{"formula": "Al1 Co2 Sn1", "sg": "I4/mmm, tetragonal", "xc": "DFT (r2SCAN)", "remark": "doubtful: it includes the strain energy of another functional's geometry", "energy of formation [eV/atom]": -0.1}
{"formula": "RbHg2AlTe4", "sg": "I222", "xc": "DFT-PBEsol", "energy of formation [eV/atom]": -0.4}
{"formula": "Cd8 S3 Se1 Te4", "sg": "C2, monoclinic", "xc": "DFT (r2SCAN)", "energy of formation [eV/atom]": -0.7}
{"formula": "Hg4 Mg1 Se7 Zn2", "sg": "Imm2, orthorhombic", "xc": "DFT (r2SCAN)", "energy of formation [eV/atom]": -0.6}
{"formula": "Hf2 Si2 Ta1", "sg": "P4/mbm, tetragonal", "xc": "DFT-PBEsol", "energy of formation [eV/atom]": -0.9}
{"formula": "Bi4 Hf5", "sg": "I4/m, tetragonal", "xc": "MS0", "remark": "doubtful: it includes the strain energy of another functional's geometry", "energy of formation [eV/atom]": -0.2}
{"formula": "Co12 Cr1 Sn3", "sg": "P4/mmm, tetragonal", "xc": "DFT (r2SCAN)", "remark": "doubtful: it includes the strain energy of another functional's geometry", "energy of formation [eV/atom]": 0.2}
{"formula": "NbFe2Co8", "sg": "C2/m", "xc": "DFT-PBEsol", "energy of formation [eV/atom]": 0.0}
{"formula": "Ca1 O3 Zn2", "sg": "Immm, orthorhombic", "xc": "DFT (r2SCAN)", "energy of formation [eV/atom]": -2.1}
{"formula": "S4 Se4 Sn1 Zr3", "sg": "P3m1, trigonal", "xc": "r2SCAN+rVV10", "remark": "doubtful: it includes the strain energy of another functional's geometry", "energy of formation [eV/atom]": -1.4}
{"formula": "Mn1 Ni1 Pt6 Re1", "sg": "Fmm2, orthorhombic", "xc": "PET-OMat-S (machine-learned potential)", "energy of formation [eV/atom]": -0.2}
{"formula": "Al1 Na1 Se4 Zn2", "sg": "P1, triclinic", "xc": "PET-OMAD-S (machine-learned potential)", "energy of formation [eV/atom]": -0.8}
{"formula": "Ru1 Y1", "sg": "P63/mmc, hexagonal", "xc": "hybrid DFT (HSE06)", "energy of formation [eV/atom]": -0.4}
{"formula": "LaZr", "sg": "Pm-3m", "xc": "hybrid DFT (HSE06)", "energy of formation [eV/atom]": 0.4}
{"formula": "Ba1 O3 Sn2", "sg": "C2/c, monoclinic", "xc": "MACE-MPA-0 (machine-learned potential)", "energy of formation [eV/atom]": -1.9}
{"formula": "Ge6 Mo1 Ti2", "sg": "C222, orthorhombic", "xc": "hybrid DFT (HSE06)", "energy of formation [eV/atom]": -0.3}